With SevenNet-0 (machine-learned potential), we obtain for a neutral Ga interstitial in Ga3AlAs4 (space group Amm2) (32-atom cell, from the pure elements) an energy of formation of 1.99 eV. With DFT (PBEsol), we obtain for a two-dimensional (2D) nanosheet of Mo2WSeS5 (remark: doubtful) a VBM depth below vacuum of 5.62 eV.